Formula  System  Theory  Remark  C_Q(⁷¹Ga) [MHz]
amorphous InGaZnO4 cooled from the melt at 3 K/ps  Ga atom (bonded to 5 O; 2.45 Å from the defect) at interstitial H (charge -1; as a hydroxyl; nearest metals In at 2.3 Å, Ga at 2.5 Å, In at 2.5 Å, Ga at 2.8 Å and Zn at 3.0 Å)  HSE06 on r2SCAN geometries  such values missed their lab check; a learned potential made the glass; metals trap two of the electrons, and in HSE06 such forms are almost never as stable as charge +1  21.4